Calculated properties

TiRhCuSn (F-43m), (110) surface, 6.6 Å film
functional: r²SCAN
mean distance to the nearest neighbour: 2.604 Å
distance between the film's outermost nuclei: 4.876 Å
shortest distance between two atoms: 2.537 Å

MnCo5Ga4 (P4/mmm), (110) surface, 8.0 Å film
functional: MACE-MPA-0 (machine-learned potential)
surface energy: 1.63 J/m2

Hf₂TiS₅Se (Cm), two-dimensional (2D) nanosheet, 2 ML
functional: HISS
calculated smallest direct gap: 1.701 eV

Y3Zn2Ga4 (C2/m), Hf substituting for Y (site 2 of 2), 1 in 9
functional: r2SCAN+SOC
density of states within about 0.4 eV of the Fermi level: 0.430 states/eV per atom

Tb2Co2Al (Immm), (100) surface, 8.1 Å film
functional: GGA-PBEsol
magnetic moment: 2.44 μB/atom

Ca5Zn4Ga (P4/mmm)
functional: HSE
remark: doubtful: it includes the strain energy of another functional's geometry
formation energy: -0.23 eV/atom

Pt₃Au (P4/mmm)
functional: LDA
density of states within about 0.4 eV of the Fermi level: 1.254 states/eV per atom

NbSn₂TeS₃Se₂ (Cm)
functional: r2SCAN+D3(BJ)
density: 5.240 g/cm³
mean distance to the nearest neighbour: 2.576 Å
lattice constant a: 14.07 Å
lattice constant b: 3.661 Å
lattice constant c: 9.009 Å
β of the conventional cell: 103.4 °

A15 Cr, (111) facet, 6.8 Å thin film
functional: optB86b-vdW
work function: 4.24 eV
experiment: Cr (A2 (bcc), Im-3m): work function 4.37 eV (photoelectric)

ZnSnSi₂O₇ (C2/c)
functional: HSE
calculated widest gap near the Fermi level: 4.835 eV
calculated gap between filled and empty levels: 4.835 eV

PdAu₃ (Pmm2), neutral missing Au atom (site 1 of 3), 32-atom supercell, Pd-rich conditions
functional: PET-MAD-S 1.6 (machine-learned potential)
formation energy: 0.61 eV

HfZrSnS₆ (R3), two-dimensional (2D) nanosheet, 1 ML
functional: r2SCAN+D3(BJ)
ionization potential: 6.96 eV

TaVSi₂As₂ (P4mm), neutral Ta-on-As antisite defect (next to 4 As, 4 Ta and 1 V), vs. pure elements, 24 atoms/cell
functional: WC
remark: doubtful: it includes the strain energy of another functional's geometry
formation energy: 3.02 eV

Ta₄Pt (I4/m), Pd substitutional on Pt, 1/5 substitution
functional: GGA-PBEsol
substitution energy: 0.85 eV

K₂AgVCl₆ (P3̄m1), neutral missing Cl atom, 30 atoms per supercell
functional: HSE
net spin moment of the cell: 7 μB
largest spin moment on one atom: 2.558 μB

MgRh₂PtB (P4/mmm), neutral missing B atom, vs. pure elements, 30 atoms/cell
functional: optB88-vdW
remark: doubtful: it includes the strain energy of another functional's geometry
formation energy: 0.48 eV

Ga₈Te₃Se₄S (P1), As substitutional on Se (site 3 of 4), 1/8 substitution
functional: LDA
remark: doubtful
net spin moment of the cell: 0.000 μB
largest spin moment on one atom: 0.000 μB

tetragonal SrTiO₃ (I4/mcm), Br substitutional on O (6-fold site), 1/24 substitution
functional: MS0
remark: doubtful
net spin moment of the cell: 0.261 μB
largest spin moment on one atom: 0.043 μB

Ca₃Ni₂Sn₄ (C2/m)
functional: GGA-PBEsol
density of states within about 0.4 eV of the Fermi level: 0.547 states/eV per atom

Mo₂PtC (P3̄m1)
functional: LDA
calculated band gap: 0.00 eV

HfPdSi₂ (Pmc2₁), (010) facet, 13.9 Å thin film
functional: PET-OMAD-S (machine-learned potential)
surface energy: 2.58 J/m2

GaAl₄P₂As₃ (Cm), In substitutional on Al (site 3 of 4), 1/12 substitution
functional: GGA-PBEsol
calculated widest gap near the Fermi level: 1.372 eV
calculated gap between filled and empty levels: 1.372 eV

Sn2SSe3 (Pmn21), sheet, 2 layers
functional: PET-OMat-S+D3(BJ) (machine-learned potential)
cleavage energy: 0.37 J/m2

Bi2Sb2S3Te3, neutral Bi-on-Te antisite (next to 2 Bi and 1 Sb) in a sheet, 20-atom cell, from the pure elements
functional: GGA-PBEsol
formation energy: 1.08 eV

CrGaB2O6 (R-3), Si substituting for B, 1 in 8
functional: TASK
net spin moment of the cell: 13 μB
largest spin moment on one atom: 3.473 μB

GaAl4PSb4 (Cm), neutral Al-on-Sb antisite (next to 3 Al and 1 Ga), 30-atom cell
functional: DD-r2SCANH
remark: doubtful: the moment doesn't fit the electron count, so bands are partly filled on this k-mesh
calculated widest gap near the Fermi level: 0.296 eV
calculated gap between filled and empty levels: 0.000 eV
net spin moment of the cell: 1 μB
largest spin moment on one atom: 0.110 μB

Mg₂SiO₄ (P3̄m1), C substitutional on Si, 1/4 substitution
functional: vdW-DF2
calculated widest gap near the Fermi level: 4.204 eV
calculated gap between filled and empty levels: 4.204 eV
experiment: undoped Mg2SiO4 (forsterite, Pnma): band gap 8.7 eV (300 K, normal-incidence specular reflectance)

Sc4TiN4 (I4/m), (100) surface, 13.9 Å film
functional: r²SCAN
density of states within about 0.2 eV of the Fermi level: 0.483 states/eV per atom

MgY₃Ir₂RhZn₂ (Amm2), (010) facet, 18.5 Å thin film
functional: HSE
remark: doubtful: it includes the strain energy of another functional's geometry
surface energy: 1.43 J/m2

Ta₂Se (P4/nmm), Au substitutional on Ta (14-fold site), 1/16 substitution
functional: r2SCAN+D3(BJ)
substitution energy: 1.28 eV

BeAg₂SiTe₄ (I4̄), Zn substitutional on Ag (site 1 of 2), 1/16 substitution
functional: r²SCAN
lattice constant a: 6.249 Å
lattice constant c: 11.52 Å
mean distance from the doped site to its 4 nearest neighbours: 2.687 Å
change in volume per atom: 0.144 %

D03 Fe₃Ga, Sn substitutional on Ga, 25% Sn doping
functional: MS1
density of states within about 0.4 eV of the Fermi level: 0.781 states/eV per atom
spin polarisation near the Fermi level: -50.88 %
net spin moment of the cell: 29.47 μB
largest spin moment on one atom: 2.567 μB